First-principles data

1. cubic Cs2AgBiBr6: PBE (remark: the highest polar mode's) ν_TO(Γ) 126 cm-1
2. zero-dimensional perovskite Cs4PbBr6 (R-3c): BLYP (remark: the highest polar mode's) ν_TO(Γ) 89.8 cm-1
3. pyrophanite (MnTiO3) (R-3): HSEsol (remark: the highest polar mode's) ν_TO(Γ) 708 cm-1
4. KCl: revPBE+D3 ν_TO(Γ) 139 cm-1; vs measured: zone-centre TO phonon 142 cm⁻¹ (infrared reflectivity oscillator fit)
5. BiTeI (P3m1): HSE06+D3 (remark: the highest polar mode's) ν_TO(Γ) 162 cm-1
6. rock-salt SrS: OFR2 ν_TO(Γ) 188 cm-1; vs measured: zone-centre TO phonon 185 cm⁻¹
7. InAs: r2SCANh ν_TO(Γ) 214 cm-1; vs measured: zone-centre TO phonon 218 cm⁻¹ (300 K, Raman)
8. B2 CsCl: vdW-DF3-opt2 ν_TO(Γ) 104 cm-1; vs measured: zone-centre TO phonon 99 cm⁻¹ (infrared reflectivity oscillator fit)
9. monoclinic GaTe (C2/m): BLYP (remark: it relaxed far from the starting structure; the highest polar mode's) ν_TO(Γ) 244 cm-1
10. spinel CdCr2O4 (Fd-3m): BLYP (remark: the highest polar mode's) ν_TO(Γ) 540 cm-1
11. cubic ZrO2: vdW-DF3-opt2 ν_TO(Γ) 246 cm-1; vs measured: zone-centre TO phonon 354 cm⁻¹ (fluorite)
12. xenotime TbPO4: BLYP (remark: the highest polar mode's) ν_TO(Γ) 984 cm-1
13. chalcopyrite ZnGeP2 (I-42d): r²SCAN (remark: the highest polar mode's) ν_TO(Γ) 395 cm-1
14. PtSe2 (P-3m1): PBE0 (remark: it relaxed far from the starting structure; the highest polar mode's) ν_TO(Γ) 244 cm-1
15. K3GdF6 (P2_1/c): LDA (remark: the highest polar mode's) ν_TO(Γ) 395 cm-1
16. CdCl2 (R-3m): HSEsol (remark: the highest polar mode's) ν_TO(Γ) 213 cm-1